Calculated properties

crystal  symmetry  system  theory  interatomic distance d_Mg–N from the defect Mg, averaged over 4 adjacent N atoms [Å]
beta-silicon nitride  P6₃/m, no. 176  Mg-on-Si substitution, Cs geometry, charge q = -2  HSE06 at r2SCAN's lattice  1.943
wurtzite gallium nitride  -  Mg–Sc complex (Mg_Ga–Sc_Ga), Cs geometry, charge q = -1  PBEsol at r2SCAN's lattice  2.040